DFT results

compound  symmetry  case  method  remark  result
ordered Cd0.5Zn0.5S  P-4m2, #115  uniaxial strain ε = +0.8% along [001]  DFT (r2SCAN)  -  mean transverse strain ε_trans -0.339 %
Ni-Bi compound NiBi2  C2/m, #12  -  rev-vdW-DF2  without LO-TO splitting  highest-frequency Γ mode without LO–TO splitting 201 cm⁻¹
Ca6SSe3Te2  C2/m, #12  -  hybrid DFT (HSE06)  doubtful  CBM effective mass 0.36 m_0
scandium gallium aluminum nitride (ScGa2Al2N5)  R3m, #160  +0.5% (0001) biaxial strain  hybrid DFT (HSE06)  -  V/N 11.6 Å³/atom